1. Li₃ScCl₆ in C2: r2SCAN B_0 21 GPa